Calculated properties

Compound  Symmetry  Theory  max. thickness-shear k² [%]  Maximum effective transverse piezoelectric coefficient e31,f [C/m²]  Maximum energy harvesting figure of merit e31,f²/ε [GPa]
NaCaSb  F-43m  r2SCAN meta-GGA  0.0  0.00  0.0
zinc blende MgSe  F-43m  r²SCAN+rVV10  3.8  0.25  1.1